DFT (PBE) predicts that Co₈Nb₂TaTi (P3m1, #156) has a density of states within about 0.4 eV of the Fermi level of 1.420 states/eV per atom, a spin polarisation near the Fermi level of -6.89 % and a largest spin moment on one atom of 0.569 μB.
SevenNet-0 (machine-learned potential) gives Sn₆AgAu₅ (P3̄m1, #164) an elastic constant C44 of 12.08 GPa.
MACE-MPA-0 (machine-learned potential) predicts that ordered Ga₀.₅Al₀.₅P₀.₅Sb₀.₅ (R3m, #160) has a bulk modulus of 65 GPa.
GFN1-xTB (tight binding) gives anatase TiO₂ (I4₁/amd, #141) (+2% uniaxial strain along [001], other dimensions held) an energy relative to the unstrained cell of 1.506 meV/atom and a uniaxial stress, positive in tension of 2.351 GPa.
r2SCAN meta-GGA gives rock-salt PbSe (Fm-3m) (+2% biaxial strain in the (001) plane) a lowest optical phonon at the zone centre (negative if imaginary) of -40.52 cm⁻¹.
DFT (PBEsol) predicts that Sn₂Cu₃Ag₃ (Pm, #6) (-2% biaxial strain in the (001) plane) has a volume of 15.9 Å³ per atom.
DFT (PBE) gives Pd₂Ge (P6₃/mmc, #194) (at 2.5 GPa) a volume of 15.1 Å³ per atom.
r2SCAN meta-GGA predicts that GeSc₂Se₂Te₂ (I4̄m2, #119) (+2% biaxial strain in the (001) plane) has a strain normal to the (001) plane of -0.589 %.
DFT (PBE) gives ZnGeN₂ (P2₁/c, #14) (-1% uniaxial strain along [100]) a longest distance from Zn to its first shell of neighbours of 2.107 Å and a mean transverse strain of 0.242 %.
DFT (PBEsol) predicts that ordered Al₀.₇₅Ga₀.₂₅N (Pm3̄m, #221) (+2.25% biaxial strain in the (001) plane) has a static permittivity of 30.7.
DFT-LDA predicts that VTiN₂ (Pmm2, #25) (+1% biaxial strain in the (010) plane) has a volume of 8.9 Å³ per atom.
DFT-LDA gives SnHfCs₄Cl₁₂ (R3̄m, #166) (+3% biaxial strain in the (10-10) plane, other dimensions held) a calculated smallest direct gap of 2.440 eV.
DFT (PBEsol) gives NiS (Fm3̄m, #225) a density of states at the Fermi level of 0.646 states/eV per atom and a mean Fermi velocity of 6.993 10⁵ m/s.
r2SCAN meta-GGA gives B5P2As2Sb (Imm2) (remark: without LO-TO splitting) a top optical phonon of 755 cm⁻¹.
PET-OMat-S (machine-learned potential) gives Zr₂N (P4₂/mnm, #136) (-4.5% biaxial strain in the (001) plane) an energy relative to the unstrained cell of 75.32 meV/atom and a mean in-plane stress, positive in tension of -19.25 GPa.
DFT (PBEsol) predicts that CaTeO₄ (P6₂22, #180) has a density of 3.505 g/cm³, a mean distance to the nearest neighbour of 1.921 Å, a lattice constant a of 7.312 Å, a lattice constant c of 7.113 Å and a mean distance from the Te site to its 4 nearest neighbours of 1.836 Å.